compound	symmetry	functional	result
Sn$_{7}$F$_{16}$	C2/c, No. 15	r2SCAN+rVV10	mean Bader charge on tin atoms 1.80 e; mean Bader charge on fluorine atoms -0.79 e
PtScTaO6	P42nm	r2SCAN	mean Bader charge on platinum atoms 1.72 e; mean Bader charge on scandium atoms 2.14 e; mean Bader charge on tantalum atoms 3.03 e; mean Bader charge on oxygen atoms -1.15 e
Zr$_{3}$Co$_{6}$Ga$_{2}$	Im$\bar{3}$m, No. 229	r2SCAN	mean Bader charge on zirconium atoms 1.28 e; mean Bader charge on cobalt atoms -0.51 e; mean Bader charge on gallium atoms -0.40 e
C$_{13}$H$_{11}$ClO$_{3}$S	P$\bar{1}$, No. 2	r2SCAN+rVV10	mean Bader charge on carbon atoms 0.02 e; mean Bader charge on hydrogen atoms 0.07 e; mean Bader charge on oxygen atoms -1.33 e; mean Bader charge on sulfur atoms 3.20 e; mean Bader charge on chlorine atoms -0.23 e
La$_{5}$Ge$_{2}$Sb	I4/mcm, No. 140	r2SCAN	mean Bader charge on lanthanum atoms 1.11 e; mean Bader charge on germanium atoms -1.83 e; mean Bader charge on antimony atoms -1.89 e
Hg$_{2}$C$_{2}$S$_{3}$I$_{4}$	P2$_{1}$/c, No. 14	r2SCAN+rVV10	mean Bader charge on mercury atoms 0.47 e; mean Bader charge on carbon atoms -0.51 e; mean Bader charge on sulfur atoms 0.37 e; mean Bader charge on iodine atoms -0.26 e
Ba2Cu2S3	C2/m	r2SCAN+rVV10	mean Bader charge on barium atoms 1.44 e; mean Bader charge on copper atoms 0.37 e; mean Bader charge on sulfur atoms -1.21 e
ZnInAlTe$_{2}$Se$_{2}$	C2, No. 5	r2SCAN+rVV10	mean Bader charge on zinc atoms 0.70 e; mean Bader charge on indium atoms 0.96 e; mean Bader charge on aluminum atoms 2.10 e; mean Bader charge on tellurium atoms -0.83 e; mean Bader charge on selenium atoms -1.05 e
C$_{14}$H$_{12}$O$_{8}$S	P$\bar{1}$, No. 2	r2SCAN+rVV10	mean Bader charge on carbon atoms 0.41 e; mean Bader charge on hydrogen atoms 0.09 e; mean Bader charge on oxygen atoms -1.17 e; mean Bader charge on sulfur atoms 2.52 e
NaBaZrF$_{7}$	Pnma, No. 62	r2SCAN	mean Bader charge on sodium atoms 0.92 e; mean Bader charge on barium atoms 1.76 e; mean Bader charge on zirconium atoms 2.85 e; mean Bader charge on fluorine atoms -0.79 e
SrGeRuO6	P-31c	r2SCAN	mean Bader charge on strontium atoms 1.72 e; mean Bader charge on germanium atoms 2.52 e; mean Bader charge on ruthenium atoms 2.26 e; mean Bader charge on oxygen atoms -1.08 e
Ca2Ir3PdSn4	P-4m2	r2SCAN	mean Bader charge on calcium atoms 1.47 e; mean Bader charge on iridium atoms -1.42 e; mean Bader charge on palladium atoms -0.62 e; mean Bader charge on tin atoms 0.49 e
GaTiSnCl$_{6}$	C2, No. 5	r2SCAN+U+rVV10	mean Bader charge on gallium atoms 0.79 e; mean Bader charge on titanium atoms 1.91 e; mean Bader charge on tin atoms 1.36 e; mean Bader charge on chlorine atoms -0.68 e
Ba$_{3}$BiRh$_{2}$O$_{9}$	P$\bar{3}$m1, No. 164	r2SCAN	mean Bader charge on barium atoms 1.60 e; mean Bader charge on bismuth atoms 2.08 e; mean Bader charge on rhodium atoms 1.67 e; mean Bader charge on oxygen atoms -1.14 e
Ti$_{3}$Ru$_{5}$P$_{4}$	Pm, No. 6	r2SCAN	mean Bader charge on titanium atoms 1.49 e; mean Bader charge on ruthenium atoms -0.30 e; mean Bader charge on phosphorus atoms -0.73 e
LaPdCuSn$_{2}$	P2$_{1}$/m, No. 11	r2SCAN	mean Bader charge on lanthanum atoms 1.57 e; mean Bader charge on palladium atoms -1.04 e; mean Bader charge on copper atoms -0.39 e; mean Bader charge on tin atoms -0.07 e